First-principles data

According to HSE06 ΔSCF on r2SCAN+rVV10 geometries, a Si atom (in Cl3H2HfO3Si; bonded to 3 O, and to O of the surface) of the adsorbed product of the step Si-O-H* + HfCl4 → Si-O-HfCl3* + HCl (earlier: SiCl4 binds at O-H and loses Cl as HCl, then H2O replaces the grafted group's Cl with OH, releasing HCl (three times)) on OH-terminated α-cristobalite SiO2(101) bearing 4.9 single Si–OH groups per square nanometer (adsorbed at a surface density of 0.61 × 10¹⁴ per cm²) (remark: not checked against measurements; the product may have lower forms) has a Si 2p3/2 binding energy shift relative to Si bonded to 4 Cl in gas-phase SiCl4 of -1.97 eV. At the r2SCAN-D4/SMD//B3LYP-D4 level, the aqueous cleavage of the Si-F bond of Si(SiH3)3-F (a cluster model of silicon after a halogen's etch) by OH⁻ (3 further explicit waters, etchant at 1 mol/L, associative path) (remark: this method missed its lab check; in ωB97M-V/SMD it lies below a neighboring minimum, so is no barrier from that side) shows a ΔG‡(TS1) vs. separated reactants (Si–O formation + H transfer, 25 °C) of 17.5 kJ mol⁻¹.